Calculations on a (001)-oriented surface of CaLaAlO4 (I4mm) with r2SCAN (remark: may be polar) yield a surface energy of 1.26 J/m².